DFT results

Compound & Symmetry & Case & Method & Remark & Result \\
\hline
GeTe & #160 & (0001) cleavage, polar rhombohedral structure, cut between atomic planes 2.24 Å apart, with Ge outermost on one side and Te on the other & r²SCAN & - & rigid decohesion energy at an opening of 0.15 Å 0.011 J/m2; rigid decohesion energy at an opening of 0.3 Å 0.036 J/m2; rigid decohesion energy at an opening of 0.45 Å 0.069 J/m2; rigid decohesion energy at an opening of 0.6 Å 0.107 J/m2; rigid decohesion energy at an opening of 0.66 Å 0.122 J/m2; rigid decohesion energy at an opening of 0.8 Å 0.159 J/m2 \\
In-Ga-O in the amorphous phase (In:Ga at. ratio 1:1) & - & O atom (bonded to 1 In and 2 Ga; 2.36 Å from the defect) at an O vacancy with one H 2.1 Å away (charge -1; as H on metal; the missing O was bonded to 1 In and 2 Ga; the metals nearest to the vacant site are Ga at 1.4 Å, In at 1.7 Å, Ga at 2.5 Å, Ga at 3.4 Å and Ga at 3.4 Å) & r²SCAN & not checked against measurements; a learned potential made the glass; the structure isn't a minimum in HSE06; metals trap two of the electrons, and in HSE06 such forms are almost never as stable as charge +1; without the cell's charged background, about 0.2 eV higher per unit of positive charge; with the core hole its sign may differ & initial-state contribution to the O 1s binding energy shift from the average over O atoms in the defect-free film -0.42 eV; O 1s binding energy shift in the initial-state approximation, relative to the same atom without the defect -0.58 eV \\